Simulation summary

* NaAgGa₂S₄ (sodium silver gallium sulfide) in I4̄, point defect v_Ga⁰ (site 2 of 2), 32-atom cell: r2SCAN+D3(BJ) calculated maximum bandgap in the neighbourhood of the Fermi energy 1.994 eV, calculated E_LUMO − E_HOMO 0.000 eV